Relaxed structures from a DFT study of these cases:
- an O vacancy with 2 N in place of 2 O beside it near the interface of amorphous SiO2 on amorphous InGaZnO4
- an O vacancy near the interface of amorphous SiO2 on amorphous InGaZnO4

They can include metastable forms and reference structures, such as a clean host or a free molecule. Learned potentials proposed many of the starting structures, and made any amorphous part.

A periodic cell (Ga20In20N2O147Si35Zn20, charge +3, net moment 1 μB), relaxed in r2SCAN:
244
Lattice="11 0 0 0 11 0 0 0 26.3236" pbc="T T T"
Si 9.309 10.092 0.1
O 7.61 9.964 0.164
O 4.638 10.247 0.279
O 6.717 1.895 0.462
Zn 0.477 5.771 0.541
O 1.569 7.447 0.527
O 9.748 0.531 0.583
O 4.64 3.747 0.626
Ga 6.272 0.15 0.697
Zn 8.812 2.132 0.677
O 2.136 2.497 0.726
O 1.937 10.368 0.774
In 5.432 5.785 0.9
O 9.576 5.956 1.051
O 10.008 8.998 1.113
O 6.693 7.439 1.164
Ga 0.896 8.775 1.813
Zn 3.006 3.894 1.926
In 8.682 7.547 1.917
In 1.75 1.012 2.116
O 9.052 3.237 2.243
O 1.095 4.766 2.201
Zn 4.507 9.513 2.425
O 6.055 10.893 2.482
O 4.331 5.496 2.679
O 2.669 8.532 2.792
Ga 10.692 3.692 2.87
O 10.948 7.541 3.081
O 0.666 10.293 3.147
O 3.424 0.021 3.179
O 6.032 2.958 3.204
O 0.478 2.105 3.384
O 3.171 2.632 3.419
Zn 7.864 2.56 3.548
Zn 3.646 7.08 3.63
O 8.203 8.631 3.669
In 4.948 1.309 3.845
Ga 5.578 4.627 3.786
Zn 0.839 5.986 3.835
Zn 7.357 10.344 3.839
O 7.045 5.758 3.919
O 5.121 8.371 4.102
Ga 2.233 9.921 4.1
O 8.506 0.862 4.34
O 10.371 4.644 4.5
In 10.648 0.655 4.643
Zn 6.841 7.542 4.764
In 10.013 8.284 4.79
O 2.437 6.258 4.918
Ga 2.528 2.29 5.105
O 5.925 10.809 5.141
O 1.8 0.606 5.353
In 8.437 5.102 5.374
O 4.819 4.732 5.468
O 7.367 3.283 5.592
O 2.724 9.079 5.654
O 4.275 2.013 5.837
Zn 4.841 9.33 5.837
O 10.699 9.911 5.816
O 8.629 7.12 5.924
O 0.242 7.107 6.14
O 1.873 3.655 6.198
Ga 3.148 5.024 6.201
O 10.236 1.936 6.318
Zn 10.896 3.771 6.291
In 8.102 1.421 6.412
Ga 1.968 7.595 6.481
Ga 5.659 3.567 6.691
O 6.141 8.015 6.713
In 1.923 10.567 7.214
O 9.476 4.894 7.296
O 8.115 10.506 7.275
O 3.19 6.461 7.39
Ga 4.474 1.048 7.505
O 6.163 1.834 7.483
Ga 10.037 6.752 7.522
O 4.255 10.22 7.491
Zn 9.976 9.935 7.624
O 6.568 4.994 7.651
Ga 7.47 8.821 7.737
Zn 5.299 6.597 7.812
O 4.04 3.968 7.92
O 2.739 1.339 8.137
O 1.701 8.674 8.168
O 9.192 8.229 8.345
Zn 10.458 1.762 8.375
O 8.55 2.319 8.388
O 0.289 0.024 8.507
Ga 2.479 3.099 8.523
Ga 8 4.132 8.533
O 0.641 3.33 8.758
O 0.427 6.249 8.783
Ga 6.772 1.484 9.242
O 4.484 7.674 9.324
In 2.352 7.019 9.398
O 6.818 9.106 9.456
O 5.005 0.813 9.62
Ga 10.857 4.757 9.646
In 4.761 9.719 9.601
O 6.651 3.293 9.847
Zn 4.93 4.231 9.906
O 9.016 4.816 9.938
Zn 1.02 9.673 9.991
O 3.183 3.14 10.327
O 7.723 0.659 10.561
In 8.464 9.639 10.625
O 3.591 5.723 10.696
O 2.895 10.194 10.707
O 6.345 5.866 10.787
In 3.226 1.194 11.012
Ga 4.968 6.974 11.021
O 10.436 10.256 10.972
O 1.501 8.002 11.112
Ga 8.069 5.707 11.332
O 0.558 4.967 11.359
O 9.886 2.311 11.502
In 7.833 2.552 11.525
Zn 2.436 4.428 11.613
O 9.112 7.161 11.656
Ga 10.784 0.779 11.963
O 4.802 8.57 11.95
O 1.411 1.612 12.188
In 0.219 6.914 12.388
Zn 10.272 3.914 12.477
O 7.689 9.514 12.53
O 6.062 2.524 12.562
O 8.187 4.348 12.605
In 2.769 8.876 12.758
O 3.805 1.22 13.059
Zn 8.516 7.901 13.402
Ga 5.829 9.256 13.421
Zn 8.083 0.089 13.546
O 2.74 4.281 13.513
O 2.176 6.869 13.498
O 10.097 0.09 13.598
Si 5.307 1.519 13.607
O 6.101 0.093 13.662
O 10.348 8.349 13.684
O 10.38 5.503 13.759
O 1.404 9.978 13.821
O 4.655 6.234 13.991
In 2.198 2.22 14.058
O 8.366 1.909 14.167
Si 3.101 5.734 14.218
N 6.79 7.766 14.182
Si 10.882 9.768 14.25
O 10.891 3.08 14.445
In 6.933 3.611 14.446
O 4.155 9.286 14.468
O 5.319 2.368 14.955
Si 10.393 4.657 15.093
Si 5.875 6.59 15.062
Si 9.572 2.293 15.182
O 6.666 5.29 15.42
N 8.939 3.861 15.626
O 2.982 5.591 15.812
O 10.332 9.781 15.79
O 2.094 2.412 16.029
Si 4.006 9.861 16.012
O 2.827 10.959 16.11
O 10.015 1.293 16.314
O 0.18 5.336 16.265
O 5.65 7.386 16.436
O 5.447 10.511 16.38
O 7.962 10.762 16.69
Si 9.579 10.784 16.807
Si 2.49 1.243 17.068
O 4.514 3.909 17.206
O 3.676 8.753 17.151
Si 3.392 5.057 17.289
Si 6.526 0.209 17.353
O 6.352 1.829 17.412
Si 0.528 5.289 17.848
Si 4.732 7.667 17.751
O 3.799 1.541 17.976
Si 5.026 2.592 17.999
O 1.996 4.627 17.999
O 1.289 0.968 18.099
O 4.018 6.281 18.139
O 0.518 6.83 18.342
O 10.095 10.555 18.299
O 10.419 4.393 18.591
O 6.388 10.698 18.879
O 5.628 8.214 18.994
Si 0.064 0.616 19.075
O 10.111 1.892 19.372
O 5.384 3.038 19.511
O 2.52 8.025 19.676
Si 1.072 7.305 19.785
Si 10.294 3.407 19.875
Si 5.744 9.603 19.872
O 4.218 9.896 20.348
O 0.611 10.97 20.43
O 3.139 4.049 20.485
O 0.095 8.366 20.516
O 0.657 3.431 20.732
Si 4.709 3.814 20.743
O 1.231 5.966 20.667
O 9.043 3.908 20.78
O 5.361 5.287 20.936
Si 3.284 8.717 20.935
Si 1.753 4.521 21.145
O 6.574 9.594 21.26
Si 0.632 9.658 21.36
O 4.108 7.569 21.73
O 2.143 9.36 21.878
O 4.888 2.96 22.099
Si 5.067 6.337 22.126
Si 8.768 3.844 22.367
O 6.508 6.922 22.526
O 10.733 9.912 22.65
O 7.469 2.954 22.677
O 1.915 4.638 22.742
O 5.967 0.737 22.814
Si 6.628 10.26 22.76
O 8.954 7.981 22.881
Si 6.022 2.323 23.043
O 10.119 3.301 23.064
O 8.552 5.325 23.069
O 8.206 10.509 23.062
Si 7.915 6.817 23.261
O 4.392 5.506 23.375
Si 9.39 9.476 23.382
Si 2.938 4.994 23.919
O 5.954 9.346 23.902
O 5.664 2.711 24.584
Si 10.57 3.356 24.617
O 0.743 2.27 24.835
O 2.99 3.635 24.819
O 2.38 6.273 24.765
O 7.673 6.897 24.88
O 9.696 9.527 24.964
O 2.837 9.034 25.088
O 2.995 0.862 25.179
O 10.914 4.859 25.186
Si 2.249 2.317 25.43
O 9.151 3.107 25.408
In 6.253 8.376 25.63
In 8.73 5.204 25.674
Si 2.772 7.522 25.715
Si 3.085 10.411 25.929
Si 5.912 3.172 26.104
O 6.844 4.521 26.236
O 4.33 7.264 26.206

A periodic cell (Ga20In20N2O147Si35Zn20, charge +4), relaxed in r2SCAN:
244
Lattice="11 0 0 0 11 0 0 0 26.3236" pbc="T T T"
Si 9.309 10.083 0.046
O 7.618 9.966 0.131
O 4.709 10.248 0.202
O 9.753 0.533 0.507
O 6.75 1.89 0.502
Zn 0.484 5.794 0.522
O 1.563 7.473 0.517
O 4.66 3.737 0.635
Ga 6.291 0.144 0.737
Zn 8.845 2.132 0.663
O 2.164 2.506 0.756
O 2.027 10.392 0.841
In 5.418 5.792 0.896
O 9.577 5.991 1.01
O 6.655 7.465 1.147
O 10.012 9.021 1.09
Ga 0.934 8.785 1.83
In 8.649 7.568 1.869
Zn 3.05 3.888 1.966
In 1.903 1.031 2.199
O 9.088 3.289 2.175
O 1.135 4.788 2.164
O 6.085 10.834 2.518
Zn 4.619 9.437 2.58
O 4.338 5.468 2.687
Ga 10.741 3.702 2.824
O 2.708 8.492 2.81
O 10.973 7.56 3.068
O 6.022 2.935 3.198
O 0.711 10.271 3.202
O 0.492 2.104 3.329
O 3.523 10.976 3.312
O 3.191 2.564 3.448
Zn 7.873 2.629 3.475
O 8.174 8.578 3.638
Zn 3.703 7.05 3.7
Ga 5.601 4.611 3.79
Zn 0.889 6.009 3.778
Zn 7.49 10.361 3.81
O 7.067 5.737 3.928
In 5.06 1.266 3.99
Ga 2.286 9.856 4.108
O 8.554 0.959 4.16
O 5.135 8.326 4.202
O 10.39 4.689 4.419
In 10.639 0.679 4.599
Zn 6.846 7.521 4.787
In 9.989 8.285 4.752
O 2.425 6.247 4.961
Ga 2.554 2.234 5.147
O 6.283 10.978 5.285
O 1.707 0.602 5.428
In 8.453 5.063 5.378
O 4.83 4.678 5.459
O 7.377 3.262 5.58
O 2.738 9.128 5.705
O 9.938 10.064 5.735
O 4.23 1.86 5.939
Zn 5.063 9.45 5.869
O 8.686 7.067 5.956
Zn 10.907 3.753 6.131
O 10.142 1.966 6.235
O 1.855 3.625 6.168
Ga 3.167 4.984 6.239
O 0.261 7.355 6.193
In 7.963 1.274 6.289
Ga 2.041 7.601 6.458
Ga 5.706 3.6 6.741
O 6.228 8.044 6.826
O 9.595 4.841 7.243
In 2.158 10.614 7.253
O 3.226 6.481 7.398
Ga 10.023 6.765 7.464
O 6.245 1.958 7.576
Zn 9.954 10.042 7.634
O 4.35 10.251 7.553
Ga 4.644 1.078 7.699
O 6.647 4.977 7.683
O 4 4.009 7.795
Zn 5.348 6.559 7.867
Ga 7.443 8.872 7.912
O 7.923 10.722 7.895
Zn 10.583 1.821 8.197
O 1.812 8.728 8.212
O 0.395 0.072 8.341
O 8.684 2.211 8.418
O 9.22 8.311 8.39
O 2.905 1.342 8.463
Ga 8.043 3.987 8.504
Ga 2.592 3.16 8.575
O 0.426 6.295 8.755
O 0.762 3.318 8.88
Ga 7.182 1.188 9.284
In 2.351 7.03 9.37
O 4.509 7.628 9.389
Ga 10.846 4.777 9.553
O 5.292 0.703 9.676
O 9.006 5.005 9.739
O 6.85 8.864 9.692
In 4.834 9.666 9.651
Zn 1.073 9.68 9.824
O 6.904 3.111 9.896
O 3.37 3.219 10.404
Zn 5.248 3.853 10.581
In 8.708 9.23 10.555
O 2.918 10.19 10.721
O 10.494 10.236 10.752
In 3.19 1.203 10.896
O 6.128 5.675 10.91
O 3.288 5.963 10.949
O 7.861 0.373 10.968
Ga 7.959 5.758 11.083
Ga 4.838 6.929 11.106
O 1.389 8.053 11.072
O 9.816 2.338 11.412
O 0.489 4.967 11.351
Zn 2.392 4.41 11.584
O 8.82 7.312 11.558
Ga 10.669 0.768 11.756
In 7.795 2.654 11.761
O 4.691 8.6 12.023
O 1.325 1.567 12.055
O 5.759 2.678 12.237
Zn 10.215 3.94 12.416
O 8.329 4.571 12.425
In 0.366 6.816 12.376
In 2.54 8.979 12.627
Zn 7.953 0.147 12.984
O 3.695 1.275 13.033
O 6.03 0.228 13.279
O 9.828 10.859 13.255
Si 5.219 1.705 13.402
O 2.678 4.334 13.504
O 10.299 8.215 13.469
Ga 5.297 9.588 13.464
Zn 8.822 6.908 13.605
O 2.133 6.953 13.571
O 7 8.833 13.831
O 1.201 10.028 13.785
O 8.23 1.897 13.925
In 2.004 2.237 13.944
O 10.203 5.602 13.936
O 4.636 6.344 13.862
N 7.127 7.586 14.111
Si 10.662 9.667 14.062
Si 3.087 5.782 14.169
O 10.793 3.115 14.264
O 3.877 9.385 14.546
O 5.32 2.344 14.845
Si 9.447 2.275 14.937
Si 5.858 6.56 14.926
O 6.733 5.295 15.131
Si 10.218 4.554 15.181
In 6.855 3.37 15.645
O 10.015 9.603 15.566
N 8.927 3.647 15.781
O 3.134 5.636 15.769
O 10.048 1.116 15.85
O 2.108 2.435 15.918
Si 3.844 9.927 16.114
O 0.246 5.144 16.227
O 5.657 7.441 16.249
O 5.311 10.632 16.301
O 2.606 10.915 16.3
Si 9.489 10.761 16.563
O 7.861 10.891 16.597
Si 2.345 1.335 17.06
O 4.631 3.924 17.156
Si 3.481 5.091 17.245
O 3.714 8.743 17.194
Si 6.443 0.251 17.281
O 6.271 1.919 17.347
Si 4.845 7.68 17.668
Si 0.585 5.167 17.809
O 3.684 1.602 17.961
O 2.116 4.614 17.952
O 10.066 10.607 18.041
O 1.12 1.245 18.083
Si 4.918 2.603 18.067
O 4.196 6.272 18.078
O 0.524 6.714 18.282
O 10.523 4.263 18.596
O 6.27 10.795 18.805
O 5.793 8.253 18.85
Si 10.927 0.631 18.975
O 9.934 1.831 19.422
O 5.325 3.003 19.553
O 2.505 7.853 19.649
Si 1.035 7.178 19.749
Si 5.738 9.613 19.795
Si 10.268 3.338 19.903
O 4.18 9.792 20.187
O 0.517 10.853 20.236
O 0.064 8.263 20.446
O 3.081 3.954 20.512
O 1.139 5.831 20.629
O 0.625 3.285 20.776
Si 4.649 3.786 20.802
O 9.047 3.946 20.787
O 5.275 5.271 20.913
Si 3.25 8.649 20.855
Si 1.689 4.419 21.175
Si 0.579 9.597 21.239
O 6.549 9.651 21.18
O 4.107 7.578 21.711
O 2.105 9.355 21.74
Si 5.039 6.329 22.116
O 4.875 2.953 22.151
Si 8.764 3.851 22.377
O 6.504 6.876 22.463
O 10.705 9.878 22.539
O 7.465 2.949 22.657
Si 6.624 10.257 22.717
O 5.963 0.732 22.814
O 1.881 4.613 22.758
O 8.929 7.966 22.852
O 8.205 10.503 22.994
Si 6.034 2.312 23.072
O 10.117 3.3 23.065
O 8.538 5.318 23.104
Si 7.884 6.817 23.257
Si 9.382 9.463 23.325
O 4.357 5.512 23.363
O 5.974 9.286 23.814
Si 2.908 5.007 23.929
O 5.705 2.695 24.614
Si 10.582 3.36 24.615
O 2.342 6.308 24.735
O 2.99 3.665 24.846
O 0.76 2.29 24.854
O 7.622 6.912 24.867
O 9.705 9.531 24.905
O 2.834 9.065 25.097
O 3.011 0.884 25.198
O 10.906 4.873 25.172
O 9.16 3.114 25.403
Si 2.265 2.335 25.463
In 8.718 5.221 25.644
In 6.191 8.416 25.618
Si 2.759 7.544 25.7
Si 3.128 10.431 25.947
Si 5.942 3.164 26.138
O 4.315 7.25 26.168
O 6.863 4.521 26.264

A periodic cell (Ga20In20N2O147Si35Zn20, charge +3, net moment 1 μB), relaxed in r2SCAN:
244
Lattice="11 0 0 0 11 0 0 0 26.3236" pbc="T T T"
O 4.806 10.28 0.05
Si 9.357 10.093 0.111
O 7.671 9.967 0.257
O 6.766 1.888 0.388
O 9.832 0.548 0.483
Zn 8.887 2.139 0.526
O 4.701 3.733 0.535
Zn 0.511 5.8 0.549
O 1.634 7.472 0.533
Ga 6.308 0.158 0.735
O 2.206 2.503 0.736
O 2.161 10.404 0.83
In 5.471 5.779 0.891
O 9.611 6.003 1.015
O 6.728 7.437 1.122
O 10.08 9.028 1.139
Zn 3.069 3.882 1.947
In 8.695 7.585 1.872
Ga 0.976 8.758 1.866
O 9.119 3.218 2.127
In 1.915 1.01 2.189
O 1.115 4.743 2.188
O 6.043 10.831 2.516
O 4.352 5.428 2.669
Zn 4.602 9.428 2.709
Ga 10.733 3.636 2.837
O 2.741 8.491 2.865
O 0.01 7.512 3.091
O 0.765 10.301 3.128
O 6.053 2.886 3.209
Zn 7.893 2.455 3.334
O 0.537 2.08 3.399
O 3.502 10.978 3.392
O 3.209 2.603 3.487
Zn 3.704 7.013 3.737
O 8.186 8.559 3.669
Ga 5.571 4.548 3.814
Zn 0.863 5.926 3.825
Zn 7.408 10.3 3.847
O 7.042 5.655 3.94
In 5.038 1.263 4.012
O 8.559 0.856 4.218
Ga 2.24 9.857 4.181
O 5.163 8.269 4.284
O 10.38 4.527 4.504
In 10.642 0.642 4.616
In 9.963 8.146 4.78
O 2.417 6.189 4.949
Zn 6.854 7.439 4.851
Ga 2.559 2.251 5.178
O 6.192 10.965 5.311
In 8.421 4.935 5.356
O 1.738 0.627 5.481
O 4.801 4.67 5.501
O 7.265 3.196 5.687
O 2.681 9.048 5.744
O 10.666 9.831 5.666
O 8.59 6.971 5.909
O 4.279 1.968 5.963
Zn 5.045 9.356 5.982
O 0.156 7.027 6.168
In 7.813 1.221 6.33
Zn 10.823 3.6 6.281
Ga 3.162 5.043 6.281
O 10.012 1.797 6.391
O 1.856 3.587 6.352
Ga 1.867 7.568 6.516
Ga 5.673 3.571 6.778
O 6.178 8.02 7.019
O 9.423 4.707 7.301
O 8.221 10.364 7.338
In 2.058 10.527 7.297
Zn 10.075 10.197 7.412
O 3.009 6.437 7.466
Ga 9.944 6.55 7.503
O 4.274 10.264 7.583
Ga 4.542 1.086 7.665
O 6.184 1.906 7.754
O 3.996 3.955 7.937
O 6.545 4.894 7.871
Ga 7.501 8.822 8.005
O 1.502 8.671 8.159
O 2.769 1.357 8.299
Zn 5.595 6.652 8.327
Zn 10.312 1.753 8.424
Ga 2.339 3.155 8.386
O 0.328 0.091 8.475
O 8.782 7.568 8.62
O 8.468 2.249 8.747
Ga 7.985 4.059 8.733
O 0.357 6.217 8.812
O 0.527 3.273 8.861
In 2.285 7.063 9.396
O 4.319 7.759 9.468
Ga 6.814 1.604 9.671
Ga 10.839 4.751 9.743
O 6.908 9.387 9.69
In 4.775 9.729 9.694
O 5.026 0.822 9.774
Zn 4.816 4.196 9.801
Zn 0.717 9.72 9.928
O 8.997 5.015 9.992
O 3.006 3.179 10.284
O 6.565 3.415 10.251
O 6.439 6.473 10.316
Ga 8.246 6.711 10.269
O 2.615 10.22 10.489
In 3.019 1.199 10.61
O 3.657 5.674 10.618
O 10.197 10.605 10.881
O 1.306 8.106 11.066
In 8.256 9.882 11.214
O 7.511 0.892 11.261
Ga 4.907 6.956 11.261
O 0.658 5.064 11.39
O 9.096 7.72 11.529
Zn 2.522 4.464 11.63
O 9.488 2.744 11.763
O 4.707 8.871 11.819
Ga 10.278 1.095 11.951
In 7.456 2.996 12.242
O 0.955 1.913 12.38
In 0.162 7.037 12.409
In 2.621 9.208 12.481
O 3.523 0.602 12.589
Zn 10.857 3.753 12.637
O 5.372 2.736 12.822
O 7.546 5.198 12.889
O 4.691 6.531 13.143
O 7.407 9.309 13.209
Ga 5.581 9.428 13.348
Si 4.74 1.339 13.389
O 9.677 0.076 13.474
O 2.882 4.656 13.523
O 2.135 7.279 13.508
Zn 8.437 7.676 13.457
O 5.897 0.262 13.622
O 10.377 5.576 13.645
O 1.183 10.244 13.726
O 10.252 8.421 13.823
N 7.575 6.03 13.929
Si 3.296 6.237 13.917
In 1.853 1.276 14.133
Zn 7.787 0.264 14.16
Si 10.64 9.934 14.2
O 8.057 2.232 14.268
O 4.085 9.244 14.437
In 4.552 3.843 14.567
O 3.891 1.866 14.69
O 10.617 3.284 14.687
Si 10.339 4.911 15.096
Si 9.102 2.832 15.343
O 6.224 4.265 15.499
O 3.61 5.909 15.54
Si 7.352 5.356 15.571
N 8.826 4.495 15.799
O 10.338 10.228 15.769
O 1.532 1.352 16.096
O 0.384 5.563 16.099
Si 4.215 9.52 16.056
O 5.368 10.628 16.198
O 7.843 10.894 16.347
O 9.519 1.746 16.457
O 7.018 6.618 16.58
Si 9.439 0.149 16.747
O 4.836 8.204 16.731
O 2.858 10.107 16.692
O 4.088 3.714 16.869
Si 3.671 5.299 17.084
Si 6.447 0.268 17.184
O 6.111 1.855 17.228
Si 2.326 0.571 17.251
Si 5.832 7.229 17.562
Si 0.65 5.51 17.695
Si 4.731 2.511 17.828
O 2.254 5.282 17.817
O 3.613 1.361 17.87
O 4.834 5.998 17.945
O 0.313 6.954 18.321
O 9.775 10.747 18.255
O 10.784 4.372 18.426
O 1.309 0.374 18.48
O 6.521 10.636 18.652
O 6.401 8.025 18.863
Si 10.872 0.53 19.196
O 5.133 3.134 19.248
O 10.206 1.991 19.268
O 2.51 7.862 19.486
Si 1.009 7.303 19.738
Si 6.073 9.441 19.671
Si 10.482 3.487 19.763
O 4.467 9.53 19.867
O 3.182 4.234 20.523
O 0.142 8.396 20.522
Si 4.733 3.847 20.642
O 9.242 4.068 20.645
O 1.116 5.951 20.604
Si 3.374 8.624 20.63
O 0.794 3.394 20.691
O 0.084 10.969 20.678
O 5.493 5.264 20.853
O 6.739 9.656 21.117
Si 1.758 4.583 21.161
Si 0.691 9.655 21.391
O 2.318 9.547 21.46
O 4.105 7.508 21.563
O 5.028 2.887 21.902
Si 5.104 6.32 22.026
Si 8.891 3.94 22.23
O 6.513 6.957 22.446
O 7.601 3.006 22.452
Si 6.906 10.295 22.637
O 6.223 0.762 22.739
O 1.88 4.726 22.752
O 9.001 7.971 22.832
O 8.517 10.525 22.822
Si 6.187 2.357 22.909
O 0.065 9.614 22.865
O 10.225 3.409 22.975
O 8.576 5.375 22.958
Si 7.918 6.848 23.204
O 4.4 5.485 23.253
Si 9.549 9.412 23.372
O 6.315 9.356 23.795
Si 2.965 5.029 23.897
O 5.829 2.797 24.444
Si 10.623 3.432 24.549
O 0.782 2.34 24.827
O 3.03 3.66 24.777
O 2.456 6.316 24.751
O 7.66 6.894 24.818
O 9.635 9.467 24.974
O 3.028 0.901 25.142
O 2.886 9.068 25.072
O 10.95 4.92 25.163
O 9.177 3.16 25.279
Si 2.29 2.35 25.43
In 8.765 5.253 25.639
In 6.29 8.447 25.607
Si 2.833 7.561 25.715
Si 3.202 10.452 25.897
Si 5.987 3.183 26.016
O 6.912 4.527 26.229
O 4.394 7.288 26.181

A periodic cell (Ga20In20N2O147Si35Zn20, charge +2), relaxed in r2SCAN:
244
Lattice="11 0 0 0 11 0 0 0 26.3236" pbc="T T T"
O 4.83 10.301 0.026
Si 9.369 10.109 0.087
O 7.683 9.984 0.233
O 9.838 0.569 0.447
O 6.784 1.904 0.374
Zn 8.907 2.166 0.546
O 4.718 3.746 0.515
O 1.641 7.489 0.527
Zn 0.517 5.812 0.58
Ga 6.325 0.176 0.734
O 2.224 2.533 0.743
O 2.181 10.44 0.833
In 5.486 5.786 0.892
O 9.614 6.036 1
O 6.733 7.453 1.117
O 10.092 9.049 1.117
In 8.704 7.612 1.867
Ga 0.981 8.768 1.874
Zn 3.06 3.91 1.977
O 9.123 3.264 2.131
In 1.914 1.032 2.202
O 1.112 4.767 2.215
O 6.055 10.845 2.509
O 4.368 5.429 2.667
Zn 4.629 9.441 2.734
Ga 10.736 3.656 2.873
O 2.765 8.503 2.851
O 0.008 7.529 3.079
O 0.761 10.295 3.142
O 6.051 2.893 3.222
Zn 7.897 2.496 3.336
O 0.509 2.073 3.381
O 3.513 10.991 3.389
O 3.189 2.608 3.487
O 8.194 8.607 3.641
Zn 3.717 7.022 3.729
Ga 5.591 4.562 3.829
O 7.059 5.665 3.924
Zn 0.837 5.954 3.885
Zn 7.43 10.347 3.855
In 5.04 1.273 4.037
O 8.558 0.911 4.229
Ga 2.252 9.869 4.166
O 5.173 8.275 4.304
O 10.391 4.551 4.535
In 10.637 0.691 4.69
Zn 6.881 7.461 4.827
In 9.975 8.217 4.764
O 2.449 6.191 4.929
Ga 2.55 2.265 5.188
O 6.207 10.972 5.311
In 8.442 4.973 5.383
O 1.719 0.64 5.474
O 4.816 4.678 5.512
O 7.267 3.263 5.715
O 2.648 9.071 5.734
O 10.521 9.902 5.742
O 8.593 7.003 5.852
O 4.253 1.951 5.958
Zn 5.082 9.372 6.003
O 0.183 7.031 6.09
In 7.842 1.295 6.348
O 1.871 3.616 6.341
Ga 3.175 5.055 6.281
O 10.022 1.932 6.368
Zn 10.84 3.712 6.396
Ga 1.879 7.577 6.498
Ga 5.678 3.618 6.823
O 6.252 8.063 7.047
In 2.006 10.543 7.295
O 9.405 4.853 7.392
O 2.986 6.441 7.456
Ga 9.979 6.709 7.498
Zn 10.006 9.921 7.592
O 4.25 10.255 7.57
O 8.151 10.646 7.579
Ga 4.529 1.079 7.669
O 6.152 1.95 7.735
O 3.994 3.965 7.946
O 6.533 4.953 7.923
Ga 7.541 8.954 8.002
O 1.518 8.664 8.147
O 2.741 1.36 8.283
O 9.235 8.214 8.297
Zn 10.282 1.715 8.368
Ga 2.33 3.164 8.387
Zn 5.716 6.704 8.402
O 0.278 0.07 8.483
O 8.47 2.328 8.711
O 0.494 3.32 8.768
Ga 7.967 4.127 8.793
O 0.344 6.258 8.795
In 2.283 7.046 9.386
O 4.367 7.705 9.469
Ga 6.85 1.556 9.582
O 5.023 0.792 9.723
Ga 10.773 4.789 9.677
O 6.858 9.194 9.718
In 4.762 9.7 9.688
Zn 4.805 4.19 9.825
Zn 0.704 9.658 9.893
O 8.95 5.001 10.125
O 6.554 3.362 10.234
O 2.992 3.148 10.275
O 2.623 10.168 10.437
In 2.981 1.161 10.591
O 3.552 5.662 10.592
O 6.374 6.279 10.564
O 10.171 10.389 10.945
O 1.294 8.084 11.067
O 7.515 0.757 11.152
In 8.229 9.65 11.191
O 0.609 5.029 11.321
Ga 4.81 6.915 11.287
Ga 7.955 5.98 11.407
Zn 2.449 4.434 11.598
O 9.47 2.597 11.716
O 4.693 8.822 11.841
Ga 10.265 0.956 11.906
O 8.958 7.45 11.868
O 0.967 1.803 12.248
In 7.419 2.775 12.183
In 0.101 7.038 12.388
O 3.493 0.505 12.544
Zn 10.828 3.673 12.501
In 2.616 9.213 12.481
O 5.318 2.626 12.725
O 7.612 4.942 12.988
O 4.615 6.434 13.118
O 7.43 9.321 13.209
Si 4.692 1.252 13.347
Ga 5.588 9.341 13.379
O 9.751 0.068 13.526
O 2.775 4.615 13.505
O 2.091 7.272 13.495
O 5.855 0.198 13.627
O 10.474 5.502 13.595
O 1.242 10.258 13.784
Si 3.218 6.199 13.895
O 10.338 8.424 13.902
Zn 8.49 7.8 13.953
Zn 7.784 0.144 14.117
In 1.774 1.337 14.106
O 8.051 2.084 14.186
Si 10.71 9.94 14.256
O 4.062 9.22 14.437
In 4.498 3.804 14.451
O 3.833 1.829 14.624
O 10.685 3.139 14.569
Si 7.447 5.142 14.687
Si 10.403 4.78 15.004
N 7.206 6.835 15.001
Si 9.127 2.727 15.2
O 6.249 4.234 15.188
N 8.812 4.4 15.482
O 3.573 5.896 15.493
O 10.387 10.222 15.823
Si 4.14 9.551 16.043
O 1.512 1.49 16.082
O 0.421 5.372 16.074
O 5.37 10.576 16.212
O 7.851 10.854 16.343
O 9.511 1.732 16.41
O 7.158 7.162 16.468
O 2.796 10.22 16.617
Si 9.438 0.144 16.747
O 4.184 3.723 16.783
O 4.606 8.228 16.811
Si 3.761 5.304 17.015
Si 6.455 0.254 17.162
Si 2.299 0.676 17.213
O 6.128 1.843 17.17
Si 5.83 7.362 17.44
Si 0.738 5.438 17.656
O 3.611 1.419 17.839
Si 4.77 2.529 17.773
O 2.355 5.26 17.791
O 5.009 5.983 17.769
O 0.396 6.905 18.24
O 9.757 10.776 18.267
O 10.863 4.339 18.44
O 1.289 0.469 18.451
O 6.523 10.691 18.66
O 6.364 8.082 18.81
Si 10.861 0.557 19.192
O 5.164 3.151 19.2
O 10.171 2.003 19.32
O 2.553 7.865 19.443
Si 6.072 9.474 19.65
Si 1.057 7.283 19.667
Si 10.504 3.496 19.784
O 4.469 9.579 19.879
O 0.168 8.372 20.44
O 3.201 4.188 20.515
Si 4.763 3.84 20.605
O 1.169 5.941 20.554
Si 3.392 8.629 20.603
O 0.808 3.385 20.72
O 9.278 4.118 20.661
O 0.099 10.949 20.651
O 5.493 5.271 20.819
Si 1.787 4.577 21.148
O 6.749 9.66 21.099
Si 0.694 9.621 21.343
O 2.317 9.523 21.437
O 4.123 7.514 21.536
O 5.081 2.886 21.864
Si 5.115 6.321 21.999
Si 8.919 3.956 22.241
O 7.642 3 22.444
O 6.528 6.949 22.42
Si 6.921 10.293 22.618
O 6.248 0.764 22.734
O 1.9 4.761 22.735
O 9.005 7.964 22.821
O 0.069 9.57 22.817
O 8.534 10.521 22.795
Si 6.221 2.361 22.894
O 10.251 3.43 22.989
O 8.579 5.375 22.991
O 4.416 5.494 23.233
Si 7.915 6.854 23.206
Si 9.56 9.404 23.35
O 6.335 9.348 23.773
Si 2.98 5.057 23.887
O 5.853 2.812 24.424
Si 10.645 3.45 24.565
O 2.475 6.35 24.73
O 0.803 2.357 24.836
O 3.04 3.688 24.769
O 7.653 6.913 24.816
O 9.657 9.483 24.95
O 3.052 0.931 25.146
O 2.897 9.095 25.079
O 10.976 4.938 25.175
O 9.198 3.179 25.289
Si 2.312 2.379 25.44
In 8.779 5.274 25.63
In 6.286 8.468 25.606
Si 2.842 7.583 25.715
Si 3.22 10.48 25.902
Si 6.005 3.199 26
O 6.928 4.544 26.212
O 4.401 7.302 26.181
